a-HfO$_2$ with an OH site density of 6.7 sites/nm², reaction O-H* + MoCl5 → O-MoCl4* + HCl, 1.19 nm² cell
functional: optB88-vdW//r2SCAN+rVV10
remark: r2SCAN+rVV10 missed its lab check on barriers; one patch of a glass that a learned potential made; the saddle may be that of another motion
transition-state energy relative to the separated reactants: -1.88 eV